According to DFT-LDA, Ge3 Si2 Sn1 (P3m1) (remark: doubtful: it includes the strain energy of another functional's geometry) has an enthalpy of formation of 0.09 eV atom⁻¹.
At the rev-vdW-DF2 level, Mo1 S2 Ta1 Te2 (P3m1) (remark: doubtful) shows an average DOS within approximately ±0.4 eV of the Fermi level of 0.425 states/eV per atom.